C9H10ClF2NPd (space group P-1); r2SCAN+rVV10 shifted to the HSE06 gap; refractive index extrapolated to infinite wavelength 1.80; optical dielectric constant 3.23; refractive index at 589 nm 1.84; long-wavelength birefringence 0.329; birefringence at 589 nm 0.369; Abbe value 26
C9H15N5O3 (space group P-1); r2SCAN+rVV10 shifted to the HSE06 gap; refractive index extrapolated to infinite wavelength 1.76; optical dielectric constant 3.11; refractive index at 589 nm 1.82; long-wavelength birefringence 0.459; birefringence at 589 nm 0.553; Abbe value 17
zinc-blende aluminum antimonide; r2SCAN+rVV10 shifted to the HSE06 gap; refractive index extrapolated to infinite wavelength 3.16; optical dielectric constant 10.0; refractive index at 589 nm 3.69; lowest photon energy with direct absorption coefficient α$_{dir}$ ≥ 1 μm⁻¹ 2.37 eV; computed absorption onset relative to the band gap 0.61 eV; lowest photon energy with direct absorption coefficient α$_{dir}$ ≥ 10 μm⁻¹ 2.84 eV [experiment: refractive index 3.2 (cubic, at 5000 nm), electronic permittivity 9.88 (zincblende, 300 K)]
LiInThCl$_6$ (space group P$\bar{3}$1c, trigonal); r2SCAN+rVV10 shifted to the HSE06 gap; refractive index extrapolated to infinite wavelength 1.80; optical dielectric constant 3.25; refractive index at 589 nm 1.84; long-wavelength birefringence 0.001; birefringence at 589 nm 0.003; Abbe value 27